Calculated properties

Within ωB97X-D3(BJ), gaseous CFClBrI (name: bromochlorofluoroiodomethane) is found to have a Br–C–I angle of 110 degrees, a Cl–C–F angle of 109 degrees, a Cl–C–I angle of 111 degrees and a F–C–I angle of 109 degrees.